Within HSEsol, Ba$_3$SrSeTe$_3$ (Amm2, orthorhombic) (remark: doubtful: it includes the strain energy of another functional's geometry) is found to have a mixing energy relative to Ba$_4$SeTe$_3$ and Sr$_4$SeTe$_3$ in the Cmmm structure of 12.70 meV per atom.